Computed values

## ordered CdTe0.5S0.5 (space group R3m, no. 160)
r2SCAN+rVV10 results
flatness of the equilibrium shape: 1
mean surface energy of the equilibrium shape: 0.37 J/m²

## Cd1 Hg2 S2 Te1 (space group Cmc21, no. 36)
r2SCAN+rVV10 results
flatness of the equilibrium shape: 1.08
share of the equilibrium shape on its main form of face: 26 %
mean surface energy of the equilibrium shape: 0.35 J/m²
formation energy of a 5 nm particle: -0.250 eV per atom